DFT results

1. C at the Σ3 (111)[1-10] symmetric tilt grain boundary of bcc Ta, most stable site, one solute atom per 0.76 nm²: DFT-r2SCAN shortest C–Ta interatomic distance involving the solute 2.12 angstrom, atomic volume of the C solute (Voronoi) 10.5 Å³